Simulation summary

1. diamond cubic Si in Fd-3m, interstitial C next to interstitial C, charge -1, spin 1/2, about Cs symmetry, nucleus: Si with 4 Si at 2.31 to 2.36 Å, 3.35 Å from the atom with the most spin, mean of 2 alike: PBEsol on HSE06 geometries Voronoi atomic spin population ρ 0.043 electrons